DFT results

crystal; symmetry; system; theory; remark; result; experiment
CuMg2AlTe4; I-42m; -; hybrid DFT (HSE06); -; computed energy gap 2.5 eV; -
Cu3Ga2Al2; P4/mmm; -; DFT (r2SCAN); -; "G-modulus 26 GPa; elastic modulus (E) 72 GPa"; -
TiNi5Pt5ZnAl8; I-4; (120) face; RPBE; -; E_ads(C) from RPBE 2.70 eV; -
Pd3Pb; Pm-3m; -; DFT (PBEsol); -; "mass density 13.29 g/cm³; signed distance to the hull of all other phases (positive above) -70 meV atom⁻¹; N(E_F) 0.20 per eV per atom"; density = 13.32 g/cm³ (synthetic)
CaPt3O4 (calcium platinum oxide); Pm-3n; -; DFT (r2SCAN); -; formation energy per atom -1.2 eV atom⁻¹; -
Sr6ScAl(BO3)6; R-3; -; hybrid DFT (HSE06); -; "computed minimum direct band gap 6.92 eV; computed band gap with SOC 6.89 eV"; -
Ti2Ir4CuGa intermetallic; P4/mmm; -; DFT (r2SCAN); -; mean atomic volume 14 A^3/atom; -
TaIrCuGa intermetallic; F-43m; -; DFT (r2SCAN); -; mean atomic volume 15 A^3/atom; -
ZnNi2In2Rh2SnO12; R3; -; DFT (r2SCAN); -; "mass density 7.03 g/cm³; signed distance to the hull of all other phases (positive above) 88 meV atom⁻¹; cohesive energy (E_coh) 4.54 eV atom⁻¹; N(E_F) 0.40 per eV per atom"; -
Ti2TaO2N3; Cmcm; (010) face; DFT (r2SCAN); -; surface energy per unit area 0.9 J/m²; -
δ-Pd2Al3; P-3m1; -; DFT (r2SCAN); -; "mass density 6.15 g/cm³; signed distance to the hull of all other phases (positive above) -42 meV atom⁻¹; cohesive energy (E_coh) 4.60 eV atom⁻¹; N(E_F) 0.22 per eV per atom"; density = 6.132 g/cm³ (X-ray)
Ba4P2S; I-42d; (100) face; RPBE; relaxed again to a volume 8% larger than its try's; E_ads(H) from RPBE 0.42 eV; -
aluminum sulfide; Cc; (110) face; DFT (r2SCAN); may be polar; surface energy per unit area 0.6 J/m²; -
CaLuHfN3; P3112; -; hybrid DFT (HSE06); -; "computed minimum direct band gap 2.05 eV; computed band gap with SOC 1.34 eV"; -
MnAuHg intermetallic; P4mm; -; DFT (r2SCAN); -; mean atomic volume 19 A^3/atom; -
CsAuSn15Te15 (cesium gold tin telluride); P1; -; r2SCAN+rVV10; -; mean atomic volume 32 A^3/atom; -
ScNb5C6 (scandium niobium carbide); C2/m; -; DFT (r2SCAN); -; "mass density 7.08 g/cm³; signed distance to the hull of all other phases (positive above) -6 meV atom⁻¹; cohesive energy (E_coh) 7.54 eV atom⁻¹; N(E_F) 0.29 per eV per atom"; -
Gd7TiTa8O32; C2; -; DFT (r2SCAN); -; bulk elastic modulus 144 GPa; -
Ag3HgRu4O12; C2/m; neutral O vacancy, O-rich; DFT (r2SCAN); -; energy of formation 2.2 eV; -
RhTaO4 (rhodium tantalum oxide); Cmm2; -; DFT (r2SCAN); -; "G-modulus 92 GPa; elastic modulus (E) 246 GPa"; -
β-Ta; P42/mnm; (201) surface; DFT (r2SCAN); -; surface energy per unit area 2.8 J/m²; Ta (bcc, Im-3m): mean surface energy = 2.9 J/m² (value for 0 K)
pyrochlore silver antimonate; -; -; DFT (r2SCAN); -; magnetic moment per atom 0.0 μB per atom; -
calcium molybdate; Ia-3d; -; r2SCAN+U; -; "G-modulus 22 GPa; elastic modulus (E) 58 GPa"; CaMoO4 (I41/a): shear modulus = 39.84 GPa (293 K, Hill average from single-crystal elastic constants), Young's modulus = 103 GPa
NiSn intermetallic; P6/mmm; -; DFT (r2SCAN); -; bulk elastic modulus 125 GPa; -